DFT results

| formula | space group | theory | E$_{f}$ [eV atom⁻¹] |
|---|---|---|---|
| Eu2Ag6AlGa3 | P-6m2 | DFT-PBEsol | -0.28 |